First-principles data

We ran transition-state theory on rev-vdW-DF2//r2SCAN+rVV10 on the reaction SiH2I2(g) → SiH2I* + I* (dissociative adsorption; SiH2I goes to the Ge rest atom and I to the Ge adatom) at an adatom and the nearest rest atom (bare Ge and bare Ge) on clean Ge(111)-(2×2) with adatoms (1.66 nm² cell) (remark: r2SCAN+rVV10 missed its lab check on barriers) and found that its base-10 logarithm of the per-site rate (s⁻¹, per free site) of barrier crossing from the gas at 1 Torr and 300 °C is 2.3, its base-10 logarithm of the per-site rate (s⁻¹, per free site) of barrier crossing from the gas at 1 Torr and 400 °C is 2.0, its base-10 logarithm of the per-site rate (s⁻¹, per free site) of barrier crossing from the gas at 1 Torr and 500 °C is 1.8, its log10 of the surface reaction rate constant in s⁻¹, starting from the adsorbed state, at 300 °C is 10.1, its log10 of the surface reaction rate constant in s⁻¹, starting from the adsorbed state, at 400 °C is 10.4 and its log10 of the surface reaction rate constant in s⁻¹, starting from the adsorbed state, at 500 °C is 10.6.

We ran ωB97X-D3(BJ) on the gas-phase ligand-exchange reaction WBr5 + SiH2I2 → WBr4I + SiH2BrI and found that its new W–I bond length in the first product is 2.56 Å, its BO_Mayer(W–I) of the new bond in product 1 is 1.30, its Hirshfeld charge q(W) in the first product is 0.35 e, its length of the new silicon–bromine bond in the second reaction product is 2.20 Å, its Si-Br Mayer BO (bond formed, product 2) is 1.17 and its q_Hirshfeld(Si) in product 2 is 0.27 e.

When outward diffusion of S at the Si-terminated NiSi2(111) surface (2.0 S atoms/nm², from its most stable site up to 2.58 Å deep to that on the surface) is calculated with BEEF-vdW on rescaled rev-vdW-DF2 geometries (remark: not checked against measurements; a host atom moved far off its site; metastable, as a structure with a displaced host atom lies lower; the saddle leads to a state with a displaced host atom), the zero-point-exclusive overall barrier height is 0.11 eV.

When a defect pair of Cd replacing Ga and Zn replacing Ga in GaP (in its lowest form at each charge) is calculated with HSE06 hybrid DFT (remark: not checked against measurements), the ΔE^f (q = -1, EF = Ev, hydrostatic, ΔV/V0 = -1.5%) is 72 meV, the ΔE^f (q = -1, EF = Ev, hydrostatic, ΔV/V0 = +1.5%) is -72 meV, the change in defect formation energy at -2% biaxial strain in the (001) plane, most favorable orientation, charge state -1, Fermi level at the VBM is -72 meV, the change in defect formation energy at +2% biaxial strain in the (001) plane, most favorable orientation, charge state -1, Fermi level at the VBM is -309 meV, the change in defect formation energy at -1% strain under uniaxial stress along [110] for charge state -1, most favorable orientation, Fermi level at the VBM is -94 meV and the change in defect formation energy at +1% strain under uniaxial stress along [110] for charge state -1, most favorable orientation, Fermi level at the VBM is -81 meV.

We ran r2SCAN meta-GGA on a Ga atom (bonded to 4 O at 1.80 to 1.94 Å) in amorphous Ga-Zn-O with Ga:Zn = 2:1 (defect-free, quenched sample 6) (remark: such values missed their lab check; a learned potential made the glass) and found that its ⁷¹Ga C_Q is 20.8 MHz and its quadrupolar asymmetry parameter ηQ is 0.87.

We ran HSE06 hybrid DFT on S on Si's site next to interstitial N in diamond cubic Si (Fd-3m) (in its lowest form at each charge) and found that its relaxation volume in charge state 0 is 9.5 Å³, its (dE_f/dε_∥)_min over orientations, (001) biaxial strain, tension positive, q = 0 is -115 meV/%, its biaxial strain coefficient of the defect formation energy ((001) plane, tensile positive), highest value over all orientations, charge state 0 is 10 meV/%, its strain derivative of the defect formation energy for uniaxial stress along [110] (tensile strain positive), charge state 0, minimum over defect orientations is -110 meV/% and its maximum ∂E_form/∂ε over orientations, uniaxial tension along [110] with lateral relaxation, charge state 0 is 16 meV/%.

When an O atom (neighbours Ga at 1.87 Å (which has 4 O), Ga at 1.93 Å (4 O), In at 2.13 Å (6 O); 1.46 Å from the defect) at an O vacancy (charge +2; the missing O was bonded to 1 In and 2 Ga; nearest metals Ga at 1.7 Å, In at 2.4 Å, Ga at 2.9 Å, Ga at 3.0 Å and In at 3.4 Å) in amorphous In-Ga-Zn-O (In:Ga:Zn = 3:2:1) (1 eV broadening, energy scale calibrated to ZnO's measured peak) is calculated with LAK with a full core hole on r2SCAN geometries (remark: not checked against measurements; a learned potential made the glass; includes a lasting rearrangement of the glass), the cross section at the 1st of 2 maxima in the O K-edge NEXAFS spectrum is 1.37 Mb and the σ_peak (O K-edge, 2nd of 2 peaks) is 0.83 Mb.

We ran r2SCAN meta-GGA on a Zn atom (bonded to 4 O at 1.96 to 2.08 Å) in amorphous In-Zn-O with In:Zn = 1:1 (defect-free, quenched sample 5) (remark: such values missed their lab check; a learned potential made the glass) and found that its ⁶⁷Zn quadrupole coupling constant (C_Q) is -15.5 MHz and its quadrupolar asymmetry parameter ηQ is 0.65.

When P on Se's site next to Ta on W's site in 2H-WSe2 (P63/mmc) (2H polytype, at the measured lattice, charge 0, Cs symmetry, local vibrational mode: the 2nd highest of 3) is calculated with r2SCAN meta-GGA, the ω_harm is 363 cm-1.

When an O vacancy near the interface of monoclinic ZrO2(001) on amorphous SiO2 (1.8 Å into the monoclinic ZrO2 from interface 2, at a site bonded to 3 Zr) is calculated with HSE06 hybrid DFT (remark: one site in one model; one charge is only metastable; this method missed its lab check), the Et − EV (0/-1, m-ZrO2) is 5.22 eV, the depth of the 0/-1 charge transition level (CTL) below the CB edge of monoclinic ZrO2 is -0.01 eV, the E(0/-1) − EV, with EV of amorphous SiO2 is 5.84 eV, the trap level (0/-1) below EC of a-SiO2 is 1.63 eV, the Et − EV (-1/-2, m-ZrO2) is 5.32 eV and the depth of the -1/-2 charge transition level (CTL) below the CB edge of monoclinic ZrO2 is -0.11 eV.

We ran LAK on r2SCAN geometries on a Zn atom (bonded to 4 O; 3.98 Å from the defect) at interstitial H (charge -1; as a hydroxyl; nearest metals Zn at 2.6 Å, In at 2.8 Å, Ga at 2.8 Å, In at 2.8 Å and Zn at 2.9 Å) in amorphous In-Ga-Zn oxide (In:Ga:Zn = 3:1:2) (remark: such values missed their lab check; a learned potential made the glass; it may ionize in a larger cell; metals trap two of the electrons, and in HSE06 such forms are almost never as stable as charge +1) and found that its ⁶⁷Zn quadrupole coupling constant (C_Q) is 19.9 MHz.

When Mn replacing Ga in GaN (charge +1, spin 3/2, about Cs symmetry, nucleus: Ga with 4 N at 1.93 to 2.02 Å, 3.18 Å from the atom with the most spin) is calculated with r2SCAN on HSE06 geometries (remark: the isotropic part lacks core polarization; in a test radical the isotropic part was over 25% off the all-electron value), the ⁶⁹Ga isotropic hyperfine coupling is 21.4 MHz and the Ga-69 dipolar hyperfine constant A_dip (A∥ = A_iso + 2A_dip) is 1.17 MHz.